Computed values

SnHf2Se6 [C2/m], nanosheet, 1 monolayer
functional: HSE06+D3
mean distance to the nearest neighbour: 2.644 Å
height between the outermost atoms: 3.301 Å
lattice constant a: 3.760 Å
lattice constant b: 19.71 Å

Rb3TaS2Se2 [Fmm2]
functional: DFT (r2SCAN)
lattice constant a: 10.41 Å
lattice constant b: 12.66 Å
lattice constant c: 8.454 Å

Ir2MoMg [P4/mmm], Mo-site W (WMo), sublattice concentration 1/8
functional: DFT (PBEsol)
density of states within about 0.4 eV of the Fermi level: 0.581 states/eV per atom

RuLaNAs [P4/nmm]
functional: PET-OMat-S (machine-learned potential)
elastic constant C44: 73.14 GPa
Poisson's ratio (Hill average): 0.300
longitudinal speed of sound in a polycrystal: 5.363 km/s
transverse speed of sound in a polycrystal: 2.867 km/s
elastic Debye temperature: 367.1 K